{"formula": "CuBiS2", "sg": "Pnma", "case": "-0.8% uniaxial strain along [001]", "measured": "unstrained CuBiS2 (Pnma): band gap 1.65 eV (approximate value)", "xc": "sX-LDA", "theoretical band-gap energy [eV]": 1.29}
{"formula": "V₅Ni intermetallic", "sg": "P2/m", "case": "(001)-plane biaxial strain: +1%", "xc": "HSE06", "theoretical band-gap energy [eV]": 0.00}
{"formula": "NaLi₂BiBr₆ (sodium lithium bismuth bromide)", "sg": "R3̄", "case": "(0001)-plane biaxial strain: +1.5%", "xc": "r2SCAN+SOC", "theoretical band-gap energy [eV]": 2.80}
{"formula": "CaMgBiCl (calcium magnesium bismuth chloride)", "sg": "R3̄m", "xc": "GW (G0W0@HSE06)", "theoretical band-gap energy [eV]": 2.29}